Computed values

| Crystal | Case | Method | Remark | Result |
|---|---|---|---|---|
| low-density amorphous InGaZnO4 (5.53 g/cm³) | hydroxyl's O at interstitial H (charge +1) | r2SCAN with a full core hole | such values missed their lab check; a learned potential made the glass; some sites aren't minima in HSE06; some sites include a lasting rearrangement of the glass | O K-edge onset (σ = 0.25 Mb, 1 eV broadening, calibrated to expt. ZnO peak, avg. of 16 sites) 533.56 eV; lower end of the range of oxygen K-edge onsets across 16 sites (defined at 0.25 Mb, 1 eV spectral broadening, energy axis calibrated with the measured ZnO peak) 532.62 eV; O K-edge onset (σ = 0.25 Mb, 1 eV broadening, calibrated to expt. ZnO peak, max. of 16 sites) 534.49 eV; SD (1σ) of the O K-edge XANES onset energy over 16 sites 0.55 eV; site-averaged O K-edge XANES centroid (16 sites, range 528–548 eV, broadening 1 eV, aligned to the experimental ZnO peak) 539.47 eV; normalized first moment of the O K-edge XAS over 528–548 eV (1 eV broadening, energy axis aligned to the experimental ZnO peak, lowest of 16 sites) 539.16 eV |
| Hf(NH) adsorbed on Hf/N-terminated HfN(100) | - | optB88-vdW//rev-vdW-DF2 | the same calculation in rev-vdW-DF2 missed its lab check; the program warned about an electronic state | formation energy w.r.t. Hf(s) + NH3(g) + H2(g) -0.20 eV |
| Si(100)-2×1 with both atoms of every dimer capped by a single H | reaction Si-H* + SiH(NMe2)3 → Si-SiH(NMe2)2* + HNMe2 (ligand exchange on a hydrogen-ended surface), A = 1.18 nm² per surface cell | rev-vdW-DF2//r2SCAN+rVV10 | not checked against measurements | ΔE‡ (from the adsorbed state) 1.08 eV; E_TS relative to separated reactants 0.55 eV; reverse barrier from the adsorbed products 0.78 eV; overall energy barrier including desorption (largest rise from any state to a later one) 1.08 eV |
| pristine Mo(110) | reaction Mo(PhEt)2 → C16H19Mo* + H* (by C-H scission; Mo(PhEt)2 = bis(ethylbenzene)molybdenum) at a full inhibitor layer of butanethiol (bound by BuSH → C4H9S* + ½ H2; 5.9 per nm²), less one molecule per cell,, 10 Pa gas pressure, 1.54 nm² cell | transition-state theory on rev-vdW-DF2//r2SCAN+rVV10 | not checked against measurements; an unconfirmed saddle; with estimated vibrations | Arrhenius activation energy for reaction from the adsorbed state (250 °C) 1.63 eV; log10 k_fwd (k_fwd in s⁻¹, adsorbed reactant) at 250 °C -3.3; base-10 logarithm of the reverse rate coefficient in s⁻¹ at 250 °C 6.9 |
| aqueous cleavage of the Ga-O bond of Ga(OH)2(H2O)-OSn(OH)3 (a cluster model of an oxide of In, Ga, Zn or Sn, such as IGZO or ITO) by OH⁻ | hydrolysis in 1 M etchant with 3 extra explicit solvent waters | r2SCAN-D4/SMD//B3LYP-D4 | this method missed its lab check; includes the metal's uptake of water; the metal may hold too few waters; forms with a further bridge, which can be much lower, were left out | G_rel of the reactant complex (RC) at 25 °C, with the infinitely separated reactants set to zero -120.6 kJ/mol; activation free energy ΔG‡ for breaking the Ga-O bond at 25 °C (referenced to infinitely separated reactants) -100.6 kJ/mol; ΔG of the product complex vs. separated reactants (25 °C) -102.8 kJ/mol |
| dissociation of adsorbed C2H5 into CH3CH* and H* on Si-terminated Mo3Si(110) | - | optB88-vdW//rev-vdW-DF2 | the same calculation in rev-vdW-DF2 missed its lab check | E_TS − E_IS, with the adsorbed reactant as initial state 0.93 eV |
| gas-phase dissociative ionization e⁻ + Ga(CH2Ph)Cl2 → Ga(CH2Ph)Cl⁺ + Cl + 2 e⁻ | - | PBE0-D3(BJ)//ωB97X-D3(BJ) | not checked against measurements | thermochemical onset at 0 K 10.98 eV |
| thermal ALD of TiAl on Al-terminated γ-TiAl(110) from TiCl4, then Al(CH3CH(CH2)CH3)3 | doses: 10 Pa for 2 s then 100 Pa for 10 s, with 5 s purges | a mean-field microkinetic model on rev-vdW-DF2 (worse than guessing on published processes) | this model missed its lab check; saturation is unsure, as dense layers rebuild the surface; no growth of TiAl, with solid TiC favoured; that may be false, as this functional puts deposition too far uphill; not yet steady | net GPC (Al, 100 °C) 0.00 atoms/nm²; net GPC (Ti, 100 °C) 0.087 atoms/nm² |